Calculated properties

Within rev-vdW-DF2, Ti(N(CH3)2)2Cl2 adsorbed on Si-terminated C54-TiSi2(111) precovered with 13.9 H per nm² (1.36 nm² cell) (remark: the surface itself rearranges; may include a further rebuilding of the surface) is found to have a longest Ti-N bond length within the adsorbate of 1.88 Å, a longest C-N bond length within the adsorbate of 1.46 Å and a longest Ti-Cl bond length within the adsorbate of 2.26 Å.